{"formula": "Ru(0001) (clean)", "case": "band of the C-O stretch of CO bonded to Ru (mixed with the C-O stretch of CO bonded to W; one mode per cell) at the reacting site before the step W(CO)5* → W(CO)4* + CO* (earlier: W(CO)6 dissociates at its bond to CO), cell area 1.0 nm²", "xc": "DFT-PBEsol", "remark": "not checked against measurements", "infrared intensity (per cell, field normal to the surface) [km/mol]": 11}
{"formula": "amorphous InGaZnO_x (In/Ga/Zn molar ratio 1/2/1)", "case": "Zn atom (bonded to 5 O; 3.23 Å from the defect) at an O vacancy (charge 0; the missing O was bonded to 1 In, 1 Ga and 1 Zn; nearest metals Ga at 1.6 Å, Zn at 1.8 Å, In at 2.5 Å, Zn at 3.2 Å and Ga at 3.3 Å)", "xc": "DFT-r2SCAN", "remark": "not checked against measurements; a learned potential made the glass; with the core hole its sign may differ", "initial-state Zn 1s binding-energy shift (relative to its element's mean in the defect-free film) [eV]": 0.45, "initial-state Zn 1s binding-energy shift (relative to the same atom without the defect) [eV]": 0.09}
{"formula": "β-Si3N4(0001) with 6.0 NH2 and 6.0 NH per nm²", "case": "reaction N-H* + Ge(OMe)4 → N-Ge(OMe)3* + MeOH (first ligand exchange), 1.50 nm² cell", "xc": "transition-state theory on HSE06-D3(BJ)//r²SCAN+rVV10 with a ωB97M-V cluster correction", "remark": "r2SCAN+rVV10 missed its lab check on barriers", "log10 of the rate constant of crossing the barrier in s⁻¹ (from the adsorbed state, 100 °C)": 4.8, "log10 of the rate constant of crossing the barrier in s⁻¹ (from the adsorbed state, 200 °C)": 6.6, "log10 of the rate constant of crossing the barrier in s⁻¹ (from the adsorbed state, 300 °C)": 7.7, "log10 of the rate constant of crossing the barrier in s⁻¹ (from the adsorbed state, 400 °C)": 8.6}
{"formula": "(111)-oriented BaTiO3/BaZrO3 perovskite superlattice", "case": "3/1 cation-layer repeat, stress σ = 0, SG P1, axes a_pc ≤ b_pc ≤ c_pc", "xc": "DFT-PBEsol", "remark": "the same calculation in r2SCAN+rVV10 missed its lab check; functionals give different space groups; the cell is polar, so this may be a frozen ferroelectric's response", "soft-mode frequency along a [cm-1]": 90, "soft-mode frequency along b [cm-1]": 90, "soft-mode frequency along c [cm-1]": 145, "soft-mode share of the ionic permittivity along a": 0.31, "soft-mode share of the ionic permittivity along b": 0.13, "soft-mode share of the ionic permittivity along c": 0.18}
{"formula": "hydroxylated anatase TiO2(001), with 4.7 terminal OH per nm²", "case": "C atom (in C9H24N3Ti; bonded to 3 H and C; one of 3 alike) of the adsorbed product of the step O-H* + Ti(NEtMe)4 → O-Ti(NEtMe)3* + HNEtMe, coverage 0.78 per nm²", "xc": "r²SCAN+rVV10", "remark": "the real surface's full reconstruction is left out; the product may have lower forms", "bond length C-H [Å]": 1.09, "bond length C-C [Å]": 1.53, "height above the adsorbate-free surface's top heavy atom [Å]": 3.2}
{"formula": "amorphous In2O3", "case": "O atom (bonded to 4 In; 1.75 Å from the defect) at interstitial H (charge -1; as a hydroxyl; nearest metals In at 2.3 Å, In at 2.6 Å, In at 2.7 Å, In at 2.9 Å and In at 3.0 Å)", "xc": "DFT-r2SCAN", "remark": "such values missed their lab check; a learned potential made the glass; metals trap two of the electrons, and in HSE06 such forms are almost never as stable as charge +1; includes a lasting rearrangement of the glass", "quadrupole coupling C_Q of ¹⁷O [MHz]": -2.20, "field-gradient asymmetry η": 0.21}
{"formula": "face-centered cubic Ag", "case": "diffusion of the Cr(Ag)-Vac(Ag) complex, path: the lowest for long-range travel", "xc": "DFT-PBEsol", "migration barrier [eV]": 0.81}
{"formula": "initially clean hexagonal La2O3(0001) slab in which 3.3 O nm⁻² have each been replaced by 2 Cl", "case": "removal of one surface atom as LaCl3(g), 1.20 nm² surface cell", "xc": "HSE06//r²SCAN+rVV10", "remark": "not checked against measurements; a rebuilt layer, which a real surface needn't reach; an upper bound", "removal energy (at the easiest site found, with any ligands taken from the surface) [eV]": 5.50}
{"formula": "bare Si0.5Ge0.5(100), with buckled dimers (p(2×2))", "case": "surface Si atom (bonded to Si and Ge, and to 2 O of the adsorbate; 2.8 Å below the adsorbate-free surface's top heavy atom; one of 2 alike) beside reacted O3 (split into 3 × O (on Si)), coverage 0.82 per nm²", "xc": "r²SCAN ΔSCF on r²SCAN+rVV10 geometries", "remark": "one random arrangement of the alloy; other products may be lower", "core-level Si 2p3/2 binding energy (from the vacuum level of the adsorbate-free surface, calibrated to one measured line) [eV]": 105.60, "core-level Si 2p3/2 binding-energy shift (relative to the substrate's own line) [eV]": 1.39, "initial-state part of the Si 2p3/2 shift (relative to the substrate's own line) [eV]": 0.66, "final-state (screening) part of the Si 2p3/2 shift (relative to the substrate's own line) [eV]": 0.73}
{"formula": "ZB InP", "case": "Cd–Cd defect pair (Cd(In)–Cd(In)), charge -1, spin 1/2, about C2v symmetry, nucleus: In with 4 P at 2.54 to 2.57 Å, 4.88 Å from the atom with the most spin, mean of 4 alike", "xc": "DFT-HSE06", "remark": "probably depends on the cell's size; the isotropic part lacks core polarization", "isotropic ¹¹⁵In hyperfine coupling a [MHz]": -32.5, "axial ¹¹⁵In hyperfine coupling b (A∥ = a + 2b) [MHz]": -0.68}
{"formula": "Sb atom replacing Si at the coincident-lattice interface between orthorhombic Pnma NiSi(010) and TaN(0001) of WC structure type with Ta termination", "case": "area per solute 1.42 nm², supercell with 5:19 surface cells, rotation angle 7.4°, in-plane strains in TaN of 3.5% and -3%", "xc": "DFT-PBEsol", "remark": "not checked against measurements; an idealized interface, with no sites tried inside the TaN", "segregation energy from a substitutional site in bulk NiSi (negative if bound) (most stable site) [eV]": -0.44}
{"formula": "OH⁻-mediated Si–O bond scission in the SiO2 model cluster Si(OH)3-OSi(OH)2F in water", "case": "3 additional explicit water molecules, 1 M etchant, associative mechanism", "xc": "r²SCAN-D4/SMD//B3LYP-D4", "remark": "this method missed its lab check", "Gibbs energy of the reactant complex relative to the separated reactants (25 °C) [kJ/mol]": -51.0, "Gibbs energy of the first transition state relative to the separated reactants (Si-O forms and 2 H transfers, 25 °C) [kJ/mol]": 7.5, "Gibbs energy of the intermediate relative to the separated reactants (adduct, 25 °C) [kJ/mol]": -10.5, "Gibbs energy of the second transition state relative to the separated reactants (Si-O breaks, 25 °C) [kJ/mol]": 8.5, "Gibbs energy of the product complex relative to the separated reactants (25 °C) [kJ/mol]": -35.0}
{"formula": "monoclinic HfO2", "sg": "P21/c, no. 14", "case": "Tc replacing Hf, charge -1, spin 1, about C1 symmetry, nucleus: Hf with 7 O at 2.04 to 2.25 Å, 3.39 Å from the atom with the most spin", "xc": "PBEsol on HSE06 geometries", "net spin on the atom (in its Voronoi cell) [electrons]": 0.002}
{"formula": "bare zinc-blende ZnS(110)", "case": "etch step *Zn + *SH + HBr(g) → *Zn-Br + H2S(g) (HBr turning SH into H2S; once the site has reacted with 1 HBr), 1.22 nm² cell", "xc": "ωB97M-V//r²SCAN+rVV10", "remark": "not checked against measurements; a higher saddle may lie on the way; a lower path may exist; the barrier may be largely the molecule's release from another site; the saddle may be that of another motion", "activation barrier (from the adsorbed state) [eV]": 0.73, "transition-state energy (relative to the separated reactants) [eV]": 0.28, "reverse barrier (from the adsorbed products) [eV]": 1.55, "overall barrier (largest rise from any state to a later one, desorption included) [eV]": 0.96}
{"formula": "gas-phase silylation reaction MoO2I2 + Si2Cl6 → MoO2(SiCl3)I + SiCl3I", "xc": "r²SCAN-D4//ωB97X-D3(BJ)", "remark": "not checked against measurements; a species has a lower, rearranged form", "reaction enthalpy at 298 K [kJ/mol]": 58.0}
{"formula": "B located at the Σ5 (001) twist grain boundary of fcc Cu", "case": "A = 0.64 nm² per solute", "xc": "DFT-r2SCAN", "remark": "not checked against measurements", "free-surface segregation energy from an interstitial site in bulk Cu (negative if bound) (solute at its most stable site on either fracture surface) [eV]": -0.93}
{"formula": "a-In-Zn-O (cation ratio In:Zn = 5:1)", "case": "O atom (bonded to 3 In and 1 Zn at 1.92 to 2.20 Å), sample 6, generated by quenching, no defect introduced", "xc": "DFT-r2SCAN", "remark": "such values missed their lab check; a learned potential made the glass", "quadrupole coupling C_Q of ¹⁷O [MHz]": 2.12, "field-gradient asymmetry η": 0.40}
{"formula": "gas-phase dissociative ionization e⁻ + AlMe2(StBu) → AlMe(StBu) + CH3⁺ + 2 e⁻", "xc": "CCSD(T)//ωB97X-D3(BJ)", "remark": "not checked against measurements", "thermochemical threshold energy at 0 K [eV]": 13.30}
{"formula": "HfZrO4", "sg": "Pc", "case": "Sc on Hf's site next to Ta on Hf's site, polar orthorhombic phase, Hf and Zr in alternate (001) planes, charge -1, spin 1/2, about C1 symmetry, nucleus: Sc with 7 O at 2.07 to 2.39 Å, part of the defect, 3.52 Å from the atom with the most spin", "xc": "DFT-HSE06", "net spin on the atom (in its Voronoi cell) [electrons]": 0.001, "net d spin on the atom (in its PAW sphere) [electrons]": 0.001}
{"formula": "Al3 Sc1", "sg": "Pm-3m, no. 221", "case": "W on Al's site at the coherent twin boundary on (111), twinned by reflection, its bulk site taken as zero", "xc": "r²SCAN (VASP)", "remark": "not checked against measurements", "site energy (0.0 Å from the fault's middle, beside 8 Al and 4 Sc) [eV]": -0.083, "site energy (2.3 Å from the fault's middle, beside 8 Al and 4 Sc) [eV]": -0.052, "site energy (4.7 Å from the fault's middle, beside 8 Al and 4 Sc) [eV]": 0.019}
{"formula": "non-crystalline Ga2O3", "case": "O atom (bonded to 3 Ga; 3.14 Å from the defect) at an O vacancy holding one H (charge -1; as H on metal; the missing O was bonded to 3 Ga; nearest metals Ga at 1.5 Å, Ga at 1.8 Å, Ga at 2.2 Å, Ga at 3.3 Å and Ga at 3.4 Å)", "xc": "DFT-r2SCAN", "remark": "not checked against measurements; a learned potential made the glass; metals trap two of the electrons; without the cell's charged background, about 0.2 eV higher per unit of positive charge; with the core hole its sign may differ", "initial-state O 1s binding-energy shift (relative to its element's mean in the defect-free film) [eV]": -0.27, "initial-state O 1s binding-energy shift (relative to the same atom without the defect) [eV]": -0.12}
{"formula": "a-In-Ga-O (cation ratio In:Ga = 1:5)", "case": "O atom (neighbours Ga at 1.81 Å (which has 4 O), Ga at 2.03 Å (6 O), Ga at 2.05 Å (5 O), Ga at 2.19 Å (5 O); 2.34 Å from the defect) at an O vacancy (charge +2; the missing O was bonded to 3 Ga; nearest metals Ga at 2.1 Å, Ga at 2.5 Å, Ga at 2.8 Å, Ga at 3.1 Å and Ga at 3.2 Å), spectrum broadened by 1 eV, photon energies calibrated using the experimental ZnO peak", "xc": "r²SCAN with half a core hole", "remark": "such values missed their lab check; a learned potential made the glass", "onset of the O K-edge absorption (where the cross-section reaches 0.25 Mb) [eV]": 532.60, "centroid of the O K-edge absorption (over 528 to 548 eV) [eV]": 539.34, "peak energy of the O K-edge absorption (1st of 2 peaks) [eV]": 534.8, "peak energy of the O K-edge absorption (2nd of 2 peaks) [eV]": 541.9}
{"formula": "16-formula-unit anatase TiO2 cell containing 1 substitutional Bi_Ti and 1 interstitial H_i", "case": "most favorable arrangement found, cell and ions relaxed, space group Pm, axes referred to ideal anatase, a ≤ b", "xc": "r²SCAN+rVV10", "remark": "not checked against measurements", "lattice constant a [Å]": 3.778, "lattice constant b [Å]": 3.802, "lattice constant c [Å]": 9.887, "volume per formula unit [Å³]": 35.50, "largest deviation of a cell angle from 90° [degrees]": 0.3}
{"formula": "H3O⁺-mediated hydrolysis of the Ge-H bond of the GeH(SiH3)2-H cluster (model for SiGe) in water", "case": "3 additional explicit water molecules, 1 M etchant, direct pathway without adduct formation", "xc": "LC-ωPBE-D3(BJ)/SMD//B3LYP-D4", "remark": "this method missed its lab check; the change with temperature is unreliable; ωB97M-V's barriers for Ge and SiGe are far above those from measured etch rates", "log10 of the Eyring rate per bond in s⁻¹ (80 °C, 1 mol/L of etchant)": -11.4, "log10 of the Eyring rate per bond in s⁻¹ (160 °C, 1 mol/L of etchant)": -8.5}
{"formula": "gaseous GaCl2(iPr-amd)", "case": "name: dichloro(N,N'-diisopropylacetamidinato)gallium", "xc": "binary-encounter-Bethe (BEB) theory on G0W0 levels//ωB97X-D3(BJ)", "remark": "not checked against measurements", "total electron-impact ionization cross section at 70 eV [Å²]": 35.5, "total electron-impact ionization cross section at 100 eV [Å²]": 34.5, "total electron-impact ionization cross section at 200 eV [Å²]": 27.6, "total electron-impact ionization cross section at 500 eV [Å²]": 16.4, "total electron-impact ionization cross section at 1000 eV [Å²]": 10.1}
{"formula": "HfO2/SiO2/Si0.75Ge0.25(001) (channel strained to Si)", "case": "Hf atom (bonded to 5 O at 1.96 to 2.18 Å; 0.7 Å into the amorphous SiO2 from the SiO2/HfO2 interface nearest the channel's upper face) in a stack", "xc": "HSE06 ΔSCF", "remark": "atoms' shifts narrowly missed their lab check; one small model of the interface; the alloy is an ordered stand-in; a final state kept from drawing electrons into an empty level; the frozen core made Hf's shifts 21% too large in test molecules; includes this model's interface dipole", "core-level Hf 4f binding-energy shift (relative to the mean line inside the amorphous HfO2) [eV]": 0.69}
{"formula": "CH2CHCHC* → CHCHCHC* + H* on Ir(100)", "xc": "harmonic transition-state theory on optB88-vdW//rev-vdW-DF2", "remark": "the same calculation in rev-vdW-DF2 missed its lab check on barriers", "log10 of the forward rate constant in s⁻¹ (200 °C)": 10.5, "log10 of the forward rate constant in s⁻¹ (300 °C)": 10.9, "log10 of the forward rate constant in s⁻¹ (400 °C)": 11.2, "log10 of the backward rate constant in s⁻¹ (300 °C, per site at unit coverages)": 7.2}
{"formula": "α-cristobalite SiO2(101) with 4.9 single silanols per nm²", "case": "band of the Si-O stretch of O bonded to Hf and Si (mixed with the Hf-O stretch of O bonded to Hf and Si; one mode per cell) at the reacting site before the step O-Hf(C5H5)2Cl* + H2O → O-Hf(C5H5)2(OH)* + HCl (earlier: HfCp2Cl2 binds at O-H and loses Cl as HCl), 1.6 nm² cell", "xc": "DFT-PBEsol", "remark": "not checked against measurements", "infrared intensity (per cell, field normal to the surface) [km/mol]": 450}
{"formula": "layered hexagonal (held flat) AlN with Mg on 12.5% of the cation sites and Hf on 12.5% of the cation sites, with the dopants confined to every second basal plane", "case": "Al36Mg6Hf6N48 supercell, cell shape and volume relaxed to zero stress", "xc": "r²SCAN+rVV10", "remark": "not checked against measurements", "lattice constant a [Å]": 3.385, "lattice constant c [Å]": 4.251}
{"formula": "Ni3 Si1", "sg": "Pm-3m, no. 221", "case": "W replacing Si", "xc": "DFT-r2SCAN", "remark": "not checked against measurements", "solution energy (against bulk W and bulk Si) [eV]": 1.79}
{"formula": "N on O's site with added F near the interface of amorphous SiO2 on amorphous InGaZnO4 (model 2)", "case": "at a depth of 1.5 Å in amorphous InGaZnO4 from interface 1", "xc": "DFT-HSE06", "remark": "one site in one model; the defect moves or rebonds away from this site; an unsure charge correction; its depth differs with its charge; not checked against measurements", "binding energy (positive if bound) relative to a free F atom (charge +3 before and after) [eV]": 4.25}
{"formula": "N DB with two Si back bonds and one Ga back bond near the Si3N4/Al0.25Ga0.75N interfaces on the polar faces", "case": "1.5 Å into the amorphous Si3N4 from interface 1, the metal face, (0001), of Al0.25Ga0.75N against Si3N4, total charge 0, reaction: N-H + H′2 → N-H′ + HH′", "xc": "DFT-r2SCAN", "remark": "one path at one site in one model; only H's modes are counted; not checked against measurements", "zero-point correction to the forward barrier (with hydrogen) [eV]": -0.107, "zero-point correction to the forward barrier (with deuterium) [eV]": -0.076, "zero-point correction to the reverse barrier (with hydrogen) [eV]": -0.107, "zero-point correction to the reverse barrier (with deuterium) [eV]": -0.076, "zero-point correction to the reaction energy (with hydrogen) [eV]": 0.000, "zero-point correction to the reaction energy (with deuterium) [eV]": 0.000}